Calculated properties

At the r²SCAN level, Al substituting for Ni in MgNiSi (P4/nmm) (1 in 8) (remark: doubtful) shows a ΔE_sub of 0.79 eV.
According to HSE06, Cl replacing S in AgCd2S4Tl (I-42m) (1 out of 16) (remark: doubtful: it includes the strain energy of another functional's geometry) has a ΔE_sub of 0.01 eV.